DFT results

When a Zn atom (neighbours O at 1.93, 1.94 and 2.06 Å; H at 1.74 Å; nearest metal Zn at 2.85 Å; 1.74 Å from the defect) at interstitial H (charge -1; as H on metal; nearest metals Zn at 1.7 Å, In at 1.9 Å, Zn at 2.8 Å, Zn at 3.0 Å and Zn at 3.4 Å) in amorphous indium-zinc oxide (2:1 In:Zn) is calculated with r²SCAN ΔSCF (remark: not checked against measurements; a learned potential made the glass; usually not the lowest form at this charge; includes a lasting rearrangement of the glass; without the cell's charged background, about 0.2 eV higher per unit of positive charge), the Zn 2p BE shift vs. mean Zn BE of the defect-free film is 0.43 eV.
We ran LAK ΔSCF on r²SCAN geometries on a Zn atom (with a share of the trapped electrons; neighbours O at 1.96, 2.00 and 2.09 Å; nearest metal Ga at 2.45 Å; 3.05 Å from the defect) at interstitial H (charge -1; as a hydroxyl; nearest metals Ga at 2.3 Å, Ga at 2.6 Å, Ga at 2.7 Å, Zn at 3.0 Å and Ga at 3.2 Å) in amorphous gallium-zinc oxide (5:1 Ga:Zn) (remark: not checked against measurements; a learned potential made the glass; metals trap two of the electrons; includes a lasting rearrangement of the glass; without the cell's charged background, about 0.2 eV higher per unit of positive charge) and found that its Zn 2p BE shift vs. mean Zn BE of the defect-free film is -0.02 eV.
We ran LAK ΔSCF on r²SCAN geometries on the metal atom (of those within 4 Å) whose 1s level changes most at an O vacancy (charge +2) in amorphous indium-zinc oxide (1:5 In:Zn) (remark: not checked against measurements; a learned potential made the glass; without the cell's charged background, about 0.2 eV higher per unit of positive charge; some sites aren't minima in HSE06; some sites include a lasting rearrangement of the glass) and found that its average Zn 2p chemical shift at 24 zinc sites from the mean zinc binding energy in the defect-free film is 0.63 eV, its minimum Zn 2p core-level binding-energy shift over 24 Zn sites (relative to the Zn mean in the defect-free film) is -0.08 eV, its Zn 2p core-level binding energy shift relative to the Zn average in the defect-free film (maximum over 24 sites where the atom is Zn) is 1.12 eV, its mean Zn 2p core-level binding-energy shift over the 16 sites bonded to 3 O (relative to the Zn mean in the defect-free film) is 0.79 eV and its mean Zn 2p core-level binding-energy shift over the 8 sites bonded to 4 O (relative to the Zn mean in the defect-free film) is 0.32 eV.
When a Zn atom (with a share of the trapped electrons; neighbours O at 2.02, 2.05 and 2.19 Å; nearest metal Zn at 2.45 Å; 3.25 Å from the defect) at an O vacancy holding one H (charge -1; as H on metal; the missing O was bonded to 2 Ga and 1 Zn; nearest metals Ga at 1.6 Å, Zn at 2.0 Å, Ga at 2.9 Å, Zn at 3.0 Å and Zn at 3.3 Å) in amorphous gallium-zinc oxide (1:5 Ga:Zn) is calculated with HSE06 ΔSCF on r²SCAN geometries (remark: not checked against measurements; a learned potential made the glass; metals trap two of the electrons, and in HSE06 such forms are almost never as stable as charge +1; without the cell's charged background, about 0.2 eV higher per unit of positive charge), the Zn 2p BE shift vs. mean Zn BE of the defect-free film is -0.06 eV.
We ran LAK ΔSCF on r²SCAN geometries on a Zn atom (with a share of the trapped electrons; neighbours O at 1.98, 2.04 and 2.23 Å; nearest metal Zn at 2.34 Å; 4.12 Å from the defect) at interstitial H (charge -1; as a hydroxyl; nearest metals Zn at 2.2 Å, Zn at 2.4 Å, Zn at 2.4 Å, Zn at 2.4 Å and Zn at 2.7 Å) in amorphous gallium-zinc oxide (1:2 Ga:Zn) (remark: not checked against measurements; a learned potential made the glass; metals trap two of the electrons, and in HSE06 such forms are almost never as stable as charge +1; includes a lasting rearrangement of the glass; without the cell's charged background, about 0.2 eV higher per unit of positive charge) and found that its Zn 2p BE shift vs. mean Zn BE of the defect-free film is -0.50 eV.
When a Zn atom (neighbours O at 2.01, 2.01 and 2.08 Å; H at 1.73 Å; nearest metal Zn at 3.05 Å; 1.73 Å from the defect) at an O vacancy holding one H (charge +1; as H on metal; the missing O was bonded to 2 In and 2 Zn; nearest metals Zn at 2.0 Å, In at 2.3 Å, In at 2.3 Å, Zn at 3.0 Å and Zn at 3.1 Å) in a-InGaZnO (In:Ga:Zn = 2:1:3) is calculated with HSE06 ΔSCF on r²SCAN geometries (remark: not checked against measurements; a learned potential made the glass; without the cell's charged background, about 0.2 eV higher per unit of positive charge), the Zn 2p BE shift vs. mean Zn BE of the defect-free film is 0.59 eV.
We ran r²SCAN ΔSCF on a Zn atom (neighbours O at 1.92, 1.93, 2.02 and 2.03 Å; nearest metal Zn at 2.74 Å; 2.27 Å from the defect) at interstitial H (charge +1; as a hydroxyl; nearest metals Zn at 2.3 Å, In at 2.4 Å, In at 2.6 Å, In at 2.7 Å and In at 3.5 Å) in a-InGaZnO (In:Ga:Zn = 3:2:1) (remark: not checked against measurements; a learned potential made the glass; without the cell's charged background, about 0.2 eV higher per unit of positive charge) and found that its Zn 2p BE shift vs. mean Zn BE of the defect-free film is 0.16 eV.
We ran LAK ΔSCF on r²SCAN geometries on a Zn atom (with a share of the trapped electrons; neighbours O at 1.94, 1.97 and 2.07 Å; nearest metal Zn at 2.51 Å; 1.54 Å from the defect) at an O vacancy (charge 0; the missing O was bonded to 2 In and 2 Zn; nearest metals Zn at 1.5 Å, Zn at 1.6 Å, In at 2.3 Å, In at 2.6 Å and Zn at 2.9 Å) in amorphous indium-zinc oxide (1:2 In:Zn) (remark: not checked against measurements; a learned potential made the glass) and found that its Zn 2p BE shift vs. mean Zn BE of the defect-free film is 0.19 eV.
When a Zn atom (neighbours O at 1.85, 1.86 and 1.99 Å; nearest metal Zn at 2.86 Å; 1.99 Å from the defect) at an O vacancy (charge +2; the missing O was bonded to 3 In and 1 Zn; nearest metals Zn at 2.0 Å, In at 2.2 Å, In at 2.6 Å, Zn at 2.8 Å and In at 3.2 Å) in a-InGaZnO (In:Ga:Zn = 2:1:2) is calculated with HSE06 ΔSCF on r²SCAN geometries (remark: not checked against measurements; a learned potential made the glass; without the cell's charged background, about 0.2 eV higher per unit of positive charge), the Zn 2p BE shift vs. mean Zn BE of the defect-free film is 0.71 eV.
We ran r²SCAN ΔSCF on a Zn atom (neighbours O at 1.94, 1.95, 2.05 and 2.39 Å; H at 1.67 Å; nearest metal Zn at 2.93 Å; 1.67 Å from the defect) at interstitial H (charge -1; as H on metal; nearest metals Zn at 1.7 Å, Ga at 2.0 Å, In at 2.2 Å, In at 2.3 Å and Zn at 2.9 Å) in a-InGaZnO (In:Ga:Zn = 2:3:1) (remark: not checked against measurements; a learned potential made the glass; usually not the lowest form at this charge; without the cell's charged background, about 0.2 eV higher per unit of positive charge) and found that its Zn 2p BE shift vs. mean Zn BE of the defect-free film is -0.30 eV.
When a Zn atom (neighbours O at 1.90, 2.01 and 2.07 Å; H at 1.68 Å; nearest metal Zn at 2.63 Å; 1.68 Å from the defect) at interstitial H (charge -1; as H on metal; nearest metals Zn at 1.7 Å, Zn at 1.8 Å, Zn at 2.8 Å, Zn at 3.0 Å and In at 3.0 Å) in amorphous In-Ga-Zn oxide (In:Ga:Zn = 1:1:2) is calculated with r²SCAN ΔSCF (remark: not checked against measurements; a learned potential made the glass; usually not the lowest form at this charge; without the cell's charged background, about 0.2 eV higher per unit of positive charge), the Zn 2p BE shift vs. mean Zn BE of the defect-free film is -0.49 eV.